Computed values

Compound & Symmetry & System & Method & Work function [eV] \\
\hline
fluorite-type PtAl$_{2}$ & No. 225 & (311) facet, 7.1 Å thick & DFT-HSE06 & 4.5 \\